Computed values

gas-phase reaction Ag(hfac)(PF3) → Ag(hfac) + PF3, hfac: hexafluoroacetylacetonato / PBE0-D3(BJ) (remark: not checked against measurements) / bond strength as the dissociation enthalpy at T = 298 K 106.6 kJ/mol / ΔS_rxn at 298 K and 1 bar 156 J/(mol K)
glassy InGaZnO4, O atom (neighbours Zn at 1.94 Å (which has 4 O), Zn at 2.00 Å (5 O), Zn at 2.03 Å (5 O), In at 2.29 Å (6 O); 3.51 Å from the defect) at an O vacancy holding one H (charge -1; as H on metal; the missing O was bonded to 1 In, 1 Ga and 1 Zn; nearest metals Ga at 1.8 Å, Zn at 2.1 Å, In at 2.6 Å, Zn at 2.7 Å and Zn at 3.3 Å) / HSE06 ΔSCF on r2SCAN geometries (remark: not checked against measurements; a learned potential made the glass; it may ionize in a larger cell; metals trap two of the electrons, and in HSE06 such forms are almost never as stable as charge +1; includes a lasting rearrangement of the glass; without the cell's charged background, about 0.2 eV higher per unit of positive charge) / oxygen 1s core-level binding energy minus its mean value in the film without defects -1.33 eV
elementary step Al(iPr-MeAMD)I2* → AlI2* + iPr-MeAMD* over CoAl(110) with mixed Al/Co termination, iPr-amd: N,N'-diisopropylacetamidinate / optB88-vdW//rev-vdW-DF2 (remark: this method puts whole depositions too far uphill; an adsorbate has partly split; a bond is so stretched that an adsorbate may be little more than its pieces) / reaction energy at infinite separation of the adsorbed species 0.95 eV
hexagonal Co (space group P6_3/mmc), suspended 0.58 nm diameter [0001]-oriented nanowire, 10-atom repeat unit, axial transport at 300 K / RPBE on rescaled PBEsol geometries (remark: not checked against measurements; a lower magnetic state may have been missed) / ballistic conductance 5.12 G₀ / specific ballistic conductance Gb/A 1.45 ×10¹⁵ S/m² / ballistic conductance per area normalized to the bulk value 1.09 / electrical conductivity normalized to the bulk value for the same constant relaxation time 1.29 / majority-spin ballistic conductance fraction G_maj/(G_maj + G_min) 49 %